When SiI3OH on Si-terminated hexagonal MoSi2(10-11) is calculated with rev-vdW-DF2 (remark: this method missed its lab check), the adsorption energy (negative if bound) is -0.82 eV and the formation energy (against H2O(g), SiH4(g), HI(g) and H2(g)) is -3.63 eV.